Calculated properties

[HSE06 hybrid DFT] Li2ZnZr2N4 (Pm): calculated Eg (with SOC) = 2.58 eV, energy above the lowest-energy combination of other phases = 34 meV per atom